Calculated properties

Q: What does r2SCAN+rVV10 with HSE06 band edges give for a tetragonal TaO₂(100)/orthorhombic LaAsTe(001) Schottky contact (remark: this method failed a lab check: a barrier's change between two metals on one substrate)?
A: The φ_Bn is 0.03 eV and the φ_Bp is 0.42 eV.

Task: estimate the r2SCAN with HSE06 band edges result for ZrC deposited on AlGaAs₂(001) (remark: this method failed a lab check: a barrier's change between two contacts on one III–V crystal; this method failed a lab check: a barrier's change between two nitrides or other such compounds on Si or Ge).
Answer: φ_Bn 0.57 eV and φ_Bp 1.17 eV

Task: estimate the r2SCAN with HSE06 band edges result for Ti5Ge3 on 4H-SiC(000-1) (remark: this method failed its lab check).
Answer: φ_Bn 1.54 eV and φ_Bp 1.60 eV

Task: estimate the r2SCAN+rVV10 with HSE06 band edges result for monolayer GaS on Ti(10-11) (remark: the sheet didn't stay whole; this method failed a lab check: a barrier's change between two contacts, against spectra).
Answer: φ_Bn 1.631 eV and φ_Bp 1.644 eV

Task: estimate the r2SCAN+rVV10 result for P6/mmm LaGa2(10-12) on P4/nmm SrHBr(001).
Answer: shortest distance across the interface 3.32 Å and interfacial dipole shift -0.19 eV

Q: What does r2SCAN+rVV10 with HSE06 band edges give for the Tl(101̄0)/1L-MoSSe (Se side down) junction (remark: this method failed a lab check: a barrier's change between two contacts, against spectra)?
A: The φ_Bn is 0.484 eV and the φ_Bp is 1.463 eV.

Q: What does r2SCAN+rVV10 with HSE06 band edges give for a hexagonal Ru(0001)/cubic GaN(110) Schottky contact (remark: this method failed a lab check: a barrier's change between two metals on one substrate)?
A: The φ_Bn is 0.98 eV and the φ_Bp is 2.03 eV.
In the lab, Ru on GaN shows a Schottky barrier for electrons of 1.04 eV (n-type, Pt/Ru bilayer contact, C-V).

Task: estimate the r2SCAN+rVV10 with HSE06 band edges result for a ζ-Fe2N-type W₂C(010)/orthorhombic SrCaGe(001) Schottky contact (remark: this method failed a lab check: a barrier's change between two metals on one substrate).
Answer: φ_Bn 0.22 eV and φ_Bp 0.64 eV

Q: What does r2SCAN+rVV10 give for cubic LiBr(100) grown on SiO₂(001) [I4̄2d]?
A: The shortest distance across the interface is 1.77 Å.

Task: estimate the r2SCAN result for HfRu on 6H-SiC(000-1).
Answer: interfacial energy γ 2.06 J m-2

Task: estimate the r2SCAN result for crystalline Cu₃Al/a-ZrO₂ (remark: a learned potential made the glass; this method failed its lab check).
Answer: effective work function (EWF) 3.843 eV

Q: What does r2SCAN give for HfSi2 on AlP(001)?
A: The interfacial energy γ is 0.44 J m-2.